Computed values

| crystal | symmetry | case | theory | remark | result |
|---|---|---|---|---|---|
| In1 Ni2 O4 | Fd-3m, #227 | - | r2SCAN+U | - | quasi-static Q_LSPR (−ε1/ε2) at 633 nm 0.56; αs (opaque sample) 71 %; T_vis of a 10 nm film 86 % |
| Co2N | Pbcn | - | r2SCAN + SOC | - | m_orb(Co) for M ∥ a 0.038 Bohr magnetons; orbital contribution to the Co magnetic moment with spins oriented along the c axis 0.031 Bohr magnetons |
| Ni1 Pt5 | C2/m, #12 | - | r2SCAN + SOC | - | MAE per unit volume 0.62 MJ/m³; magnetic anisotropy energy (MAE) 0.34 meV per magnetic atom; magnetic anisotropy field HK 4.2 T; magnetic hardness parameter √(K/(μ₀M_s²)) 2.40; theoretical (BH)_max 27 kJ/m³ |
| Cr1 O6 V2 | P-1, #2 | - | r2SCAN+U | - | volume magnetization μ0M 0.41 T |
| Ni2IrPt | P4/mmm | - | r²SCAN | - | Néel point 364 K; T_MFA 412 K; TCW 192 K; spin-wave velocity vsw (maximum) 53 km/s |
| Au1 Ge4 Pd3 Sr2 | P-4m2, #115 | Mössbauer hyperfine parameters of 197Au | r²SCAN | - | QS(Au) 0.77 mm/s; principal component of the electric field gradient at the gold site 7.27 ×10²¹ V/m²; EFG asymmetry parameter η at the Au site 0.00 |
| KThPt2Sb2 | P-3m1 | - | r2SCAN+rVV10 | - | principal component of the electric field gradient at the thorium site -3.91 ×10²¹ V/m²; EFG asymmetry parameter η at the Th site 0.00 |
| Cu1 In4 Ir1 | P4/mmm, #123 | Mössbauer hyperfine parameters of 193Ir | r²SCAN | - | QS(Ir) -0.20 mm/s; principal component of the electric field gradient at the iridium site -1.33 ×10²¹ V/m²; EFG asymmetry parameter η at the Ir site 0.00 |
| TiCoIrGa | F-43m | 193Ir Mössbauer spectrum | r²SCAN | - | isomer shift at Ir nuclei with respect to a metallic Ir absorber 0.83 mm/s; QS(Ir) -0.13 mm/s; principal component of the electric field gradient at the iridium site -0.87 ×10²¹ V/m²; EFG asymmetry parameter η at the Ir site 0.00 |
| O7 V3 | P21, #4 | - | r2SCAN+U | - | conduction-band effective mass 2.30 m0 |
| GaN/amorphous Ti0.9Dy0.1O1.95 interface | - | - | r²SCAN | a learned potential made the glass | density of the insulating layer 3.939 g cm⁻³; ε∞ of the gate dielectric 4.611 |
| Fe4 Si3 Ti1 | P4/mmm, #123 | - | HSE06 + SOC | - | intrinsic Seebeck coefficient along the a axis at 600 K 746 μV K⁻¹; intrinsic Seebeck coefficient along the a axis at 900 K 551 μV K⁻¹; Seebeck coefficient Sc of the undoped material at 600 K 284 μV K⁻¹; Seebeck coefficient Sc of the undoped material at 900 K 118 μV K⁻¹ |
| Au1 Pt1 Sb4 | P21/c, #14 | - | r²SCAN | - | principal component of the electric field gradient at the platinum site -4.75 ×10²¹ V/m²; EFG asymmetry parameter η at the Pt site 0.31; principal component of the electric field gradient at the gold site -1.84 ×10²¹ V/m²; EFG asymmetry parameter η at the Au site 0.80; Au quadrupolar coupling constant CQ (absolute value) 24.3 MHz; max. NQR freq. (Au) 13.4 MHz |
| Na2 Se2 | P63/mmc, #194 | electrons as charge carriers | HSE06 + SOC | - | largest ratio of power factor to scattering time at 900 K 13 ×10¹⁰ W/(m K² s) |
| Ca5 S4 Se1 | C2/m, #12 | - | r²SCAN | - | polaron-renormalised hole mass 1.1 m0 |
| RbTiSe3 | P-1 | - | r2SCAN+rVV10 shifted to the HSE06 gap | - | 589 nm absorption coefficient due to k-conserving transitions 11 per μm |
| LaSbO4 | P21/c | interstitial O, in the growth that favours it most | r2SCAN with HSE06 band edges | - | E_f(q = +2, EF = E_VBM) -0.06 eV; E_f(q = +1, EF = E_VBM) 0.70 eV |
| Ga3 Mg2 Mn1 | Cmcm, #63 | - | r2SCAN + SOC | - | Mn orbital moment for magnetization along the b axis 0.014 Bohr magnetons; m_orb(Mn) for M ∥ a 0.016 Bohr magnetons |
| Ag1 Nb4 P2 S20 | C2/c, #15 | - | HSE | - | theoretical VBM–CBM gap 0.3 eV |
| FeRh2Pt5 | Fmmm | - | r²SCAN | - | EFG asymmetry parameter η at the Rh site 0.22 |
| YCu5(10-10)/BiTaO4(100) interface | - | - | r2SCAN+rVV10 with HSE06 band edges | this method failed a lab check: a barrier's change between two metals on one substrate | Ec − EF at the interface 0.30 eV; EF − Ev at the interface 3.84 eV |
| Fe6 Ir1 Ni1 | Cmmm, #65 | - | r²SCAN | - | principal component of the electric field gradient at the nickel site 0.67 ×10²¹ V/m²; Ni quadrupolar coupling constant CQ (absolute value) 2.61 MHz; max. NQR freq. (Ni) 1.31 MHz; principal component of the electric field gradient at the iridium site 11.8 ×10²¹ V/m²; EFG asymmetry parameter η at the Ir site 0.28 |
| Ge1 Na2 O4 Zn1 | Pc, #7 | - | r²SCAN | - | 1D u_rms(Na) at 0 K 0.065 Å; 1D u_rms(Zn) at 0 K 0.043 Å; 1D u_rms(Ge) at 0 K 0.037 Å; 1D u_rms(O) at 0 K 0.060 Å |
| La3TaN4 | Pmn21 | - | r²SCAN | - | net spin moment 0.0 μB per atom |
| Ca2Sn(100)/SiO2(001) (I-42d) junction | - | - | r2SCAN+rVV10 | - | interface separation energy 1.33 J/m^2; interface dipole -0.46 eV |
| gamma-WO3 | - | S-for-O substitution (S_O), lattice site 4e (0.22, 0.04, 0.51), growth environment where the defect forms most readily | r2SCAN with HSE06 band edges | further charges may be stable | E_f(q = +1, EF = E_VBM) -0.28 eV; E_f(q = 0, EF = E_VBM) 1.73 eV |
| hexagonal La2O3 | P-3m1 | Ir on La's site | r2SCAN with HSE06 band edges | - | (3+/2+) charge transition level above the VBM 1.58 eV; (3+/2+) charge transition level below the CBM 3.71 eV; (2+/0) charge transition level above the VBM 2.02 eV; (2+/0) charge transition level below the CBM 3.27 eV; (0/1−) charge transition level above the VBM 2.75 eV; (0/1−) charge transition level below the CBM 2.54 eV |
| BaGeB2Se6 | P1 | - | r²SCAN | - | rms displacement of Ba along the a axis at 298 K 0.123 Å; u_rms(Ba) along b at 298 K 0.137 Å; root mean square atomic displacement (Ba, ∥ c, 298 K) 0.134 Å; rms displacement of Ge along the a axis at 298 K 0.096 Å; u_rms(Ge) along b at 298 K 0.094 Å; root mean square atomic displacement (Ge, ∥ c, 298 K) 0.087 Å |
| Bi1 Ga1 Pt2 | P21/m, #11 | - | r²SCAN | - | principal component of the electric field gradient at the platinum site -16.8 ×10²¹ V/m²; EFG asymmetry parameter η at the Pt site 0.30 |
| Bi3 In1 S6 | R3m, #160 | hole carriers | HSE06 + SOC | - | largest ratio of power factor to scattering time at room temperature 7.7 ×10¹⁰ W/(m K² s); largest ratio of power factor to scattering time at 600 K 17 ×10¹⁰ W/(m K² s); largest ratio of power factor to scattering time at 900 K 29 ×10¹⁰ W/(m K² s) |
| Ba1 Hg1 O2 | R-3m, #166 | - | r²SCAN | - | Hg quadrupolar coupling constant CQ (absolute value) 734 MHz; max. NQR freq. (Hg) 367 MHz |
| Mg4CrRh5 | P4/mmm | - | r2SCAN + SOC | - | m_orb(Cr) for M ∥ a 0.007 Bohr magnetons; Cr orbital moment for magnetization along the b axis 0.007 Bohr magnetons |